crystal  symmetry  method  result
hexagonal BaTcH9  P6_3/mmc  r2SCAN  minimum Tc–H interatomic distance 1.64 Å; minimum Ba–H interatomic distance 2.77 Å
orthorhombic CaNiPt3B  Cmmm  r2SCAN  minimum Pt–B interatomic distance 2.17 Å; minimum Ni–Pt interatomic distance 2.57 Å; minimum Ca–Ni interatomic distance 3.10 Å; minimum Ca–Pt interatomic distance 3.10 Å